Calculated properties

Q: What does r²SCAN + dilute-defect thermodynamics give for calcium monosilicide (space group Cmcm) (0.2 at% Si above stoichiometry) (remark: this method missed its lab check on diffusion in compounds; a lower path may exist; uses lower magnetic states in which it wasn't relaxed)?
A: The E_a = E_f + E_m for diffusion along [001] mediated by Si antisite-vacancy pairs at 300 °C, effective value is 0.85 eV and the effective diffusion activation energy, interstitial Si, c direction, 300 °C, including formation and migration contributions is 1.78 eV.